First-principles data

CaCoSi₂ in Cmcm, orthorhombic, (1 1 0) surface plane, nonmagnetic calculation by r2SCAN -> vacuum work function 2.89 eV
HfTaSi in Pnma, orthorhombic, (2 1 0) surface plane by r2SCAN -> vacuum work function 4.37 eV
Y₂Hf₇N₁₀ in C2/m, monoclinic, (0 0 1) surface plane by r2SCAN -> vacuum work function 2.57 eV
Pa₄N₅Te₃ in P4/nmm, tetragonal, (0 0 1) surface plane by r2SCAN -> vacuum work function 5.96 eV
TiSb₂ in I4/mcm, tetragonal, (3 1 2) surface plane by r2SCAN+rVV10 -> vacuum work function 4.58 eV
CaNiIr in Imma, orthorhombic, (2 1 1) surface plane, nonmagnetic calculation by PBEsol -> vacuum work function 3.57 eV
Mn2Fe7Si3 in Cmcm, (010) surface by r2SCAN -> vacuum work function 4.31 eV
YCuAs₂ in P4/nmm, tetragonal, (1 0 1) surface plane by r2SCAN+rVV10 -> vacuum work function 4.59 eV
AcCoSi3 in I4mm, (110) surface, no spin by r2SCAN -> vacuum work function 3.66 eV
Co2Pd in I4/mmm, (101) surface by r2SCAN -> vacuum work function 4.56 eV
V₅Ge₃ in P6₃/mcm, hexagonal, (101̄2) surface plane by r2SCAN -> vacuum work function 4.44 eV
LaCu₂Al₁₀ in Fmmm, orthorhombic, (0 0 1) surface plane by r2SCAN -> vacuum work function 3.45 eV
Ta₈C₅ in P6₃mc, hexagonal, (101̄0) surface plane by r2SCAN -> vacuum work function 4.08 eV
Ti₃Tl₂B₄ in R3̄m, rhombohedral, (0001) surface plane by r2SCAN -> vacuum work function 4.17 eV
Pt₂In₃ in P3̄m1, trigonal, (011̄1) surface plane by r2SCAN -> vacuum work function 4.26 eV
Fe₂Pd₅ in C2/c, monoclinic, (1 1 3̄) surface plane by r2SCAN -> vacuum work function 4.71 eV
perovskite CaNbO₃, (1 0 0) surface plane by r2SCAN -> vacuum work function 2.91 eV
Nb₃ReOs in R3̄m, rhombohedral, (101̄7) surface plane by r2SCAN -> vacuum work function 4.22 eV
La3Pd4Zn7 in C2/m, (112) surface by r2SCAN -> vacuum work function 3.43 eV
ThCr2Si2-type ScCo₂Si₂, (1 0 5) surface plane, nonmagnetic calculation by r2SCAN -> vacuum work function 4.19 eV
Ti₄Be₂C₅ in P3̄m1, trigonal, (011̄3) surface plane by r2SCAN -> vacuum work function 4.40 eV
HfIn in Cmcm, orthorhombic, (1 1 1) surface plane by r2SCAN -> vacuum work function 4.34 eV
Mg₈Hg₄Ti₈O₁₁ in P3̄m1, trigonal, (0001) surface plane by r2SCAN -> vacuum work function 4.31 eV
Ba8Ga3 in C2/m, (51-1) surface by r2SCAN+rVV10 -> vacuum work function 2.58 eV
TaVC₂ in R3̄m, rhombohedral, (101̄4) surface plane by r2SCAN -> vacuum work function 3.91 eV
Hf9W4S in P63/mmc, (21-30) surface by r2SCAN -> vacuum work function 3.35 eV
NiRhAl₂ in P4/mmm, tetragonal, (1 0 2) surface plane, nonmagnetic calculation by r2SCAN+rVV10 -> vacuum work function 4.98 eV
Fe₄Co in I4/mmm, tetragonal, (1 0 1) surface plane by r2SCAN -> vacuum work function 3.88 eV
HfMo₇ in C2/m, monoclinic, (0 2 1) surface plane by r2SCAN -> vacuum work function 4.17 eV
β-ZrSb₂, (1 0 1) surface plane by r2SCAN -> vacuum work function 4.13 eV
Mo₄PdAuN₂ in P2/m, monoclinic, (0 0 1) surface plane by r2SCAN -> vacuum work function 4.96 eV
LaNi₂Rh₃ in P6/mmm, hexagonal, (303̄1) surface plane, nonmagnetic calculation by r2SCAN -> vacuum work function 3.99 eV